- ordered ZnMnAs0.5Sb0.5 [P4mm, no. 99]: PET-OMat-S (machine-learned potential) shear modulus (Hill average) 24.22 GPa, Young's modulus (Hill average) 49.66 GPa, elastic constant C11 27.35 GPa, elastic constant C12 14.96 GPa, elastic constant C13 6.87 GPa, elastic constant C33 45.78 GPa
- RbCl [P63/mmc, no. 194]: MACE-MPA-0+D3(BJ) (machine-learned potential) shear modulus (Hill average) 3.65 GPa, Young's modulus (Hill average) 9.94 GPa [lab value: RbCl (Fm-3m): Young's modulus = 19 GPa (polycrystal, 298 K); RbCl (rock salt, Fm-3m): shear modulus = 7.69 GPa (300 K, Hill average of single-crystal elastic constants, resonance)]